Simulation summary

Crystal  Symmetry  Case  Functional  Remark  Result  measured
Sr$_2$Cu$_2$O$_5$ (strontium copper oxide)  Pbam  +2.4% uniaxial strain along [100]  HSEsol  doubtful  calculated VBM–CBM gap 0.5 eV  -
RhNi3  Pmmn  -  LDA  -  density of states N(E) averaged over approximately E$_F$ ± 0.2 eV 1.553 states/eV per atom; spin polarization near the Fermi level -50.12 %; largest single-site spin moment (m$_{max}$) 0.767 μ_B  -
LiCaFeO$_3$ (lithium calcium iron oxide)  C2  -  LDA  -  largest single-site spin moment (m$_{max}$) 3.705 μ_B  -
K$_5$AgO$_2$Se  P4/mmm  -1% uniaxial strain along [001]  PBEsol+D3  -  calculated minimum vertical band gap 1.661 eV  -
CuAlSnSe$_4$ (copper aluminum tin selenide)  Imma  -  r²SCAN  -  calculated VBM–CBM gap 0.3 eV  CuAlSnSe4 (tetragonal): band gap = 1.9 eV
AlB$_4$N$_5$  I$\bar{4}$  +3% uniaxial strain along [001], other dimensions held  DD-r2SCANH  -  calculated minimum vertical band gap 6.537 eV  -
Pd-Cu compound Pd$_5$Cu  P4/mmm  -  PBEsol  -  second-order elastic constant C$_{33}$ 227.2 GPa; second-order elastic constant C$_{44}$ 88.14 GPa; ν$_H$ 0.375; v$_L$ (polycrystal) 4.806 km/s; aggregate shear-wave velocity V$_S$ 2.150 km/s; Debye temperature from elastic constants 299.4 K  -
C$_9$H$_5$N  P$\bar{1}$  at 1 GPa  r2SCAN+D3(BJ)  doubtful  average electron effective mass 2.36 m₀  -